First-principles data

crystal & space group & case & theory & remark & workfunction [eV] & experiment \\
\hline
ScMoO$_2$ & #166 & (10-10) slab, d$_{slab}$ = 4.4 Å & r2SCAN & - & 3.95 & - \\
Sc$_4$Zn & #139 & (101) slab, d$_{slab}$ = 6.4 Å & GAM & - & 2.91 & - \\
hcp ruthenium metal & - & (10-11) slab, d$_{slab}$ = 6.1 Å & HSEsol & - & 5.01 & Ru (hexagonal close packed, P63/mmc): work function 4.71 eV \\
Ca$_2$PtP & - & (010)-oriented film, thickness ≈ 9 Å, indices referred to the ordered cell, Sr substituted for the outermost Ca & vdW-DF3-opt1 & - & 2.87 & - \\
TiMo$_6$ & #69 & (100) slab, d$_{slab}$ = 4.7 Å & r2SCAN & - & 3.83 & - \\
RhCoP & #129 & (100) slab, d$_{slab}$ = 19.2 Å & PBEsol & - & 5.05 & - \\
HfCo$_6$Ga$_5$ & #65 & (010) slab, d$_{slab}$ = 12.2 Å & r2SCAN & - & 4.80 & - \\
WMo$_3$Ru$_4$ & #187 & (11-20) slab, d$_{slab}$ = 6.9 Å & r2SCAN+SOC & - & 4.16 & - \\
NbSn$_2$S$_4$Se$_2$ & #12 & atomically thin sheet, layer count 2 & r2SCAN & - & 5.66 & - \\
NiFe & - & (110)-oriented film, film thickness ~9 Å, {100}-oriented with respect to the parent cubic axes & r2SCAN & - & 4.61 & - \\
Ti5Rh4Pt & P4/mmm & (101) surface, 11.4 Å film & HSE06 & - & 3.88 & - \\
Co4Zn & I4/m & (101) surface, 8.9 Å film & PBEsol & - & 4.32 & - \\
VPt3 & Pm-3m & (311) surface, 4.7 Å film & r2SCAN & doubtful & 5.26 & - \\
Mg$_4$PdAl & #97 & (100) slab, d$_{slab}$ = 16.8 Å & PBEsol & - & 3.53 & - \\
NbCuSn & #62 & (010) slab, d$_{slab}$ = 3.9 Å & r2SCAN+D3(BJ)-ATM & - & 4.41 & - \\
Ta$_4$NiP & #124 & (101) slab, d$_{slab}$ = 7.6 Å & PBEsol & - & 4.30 & - \\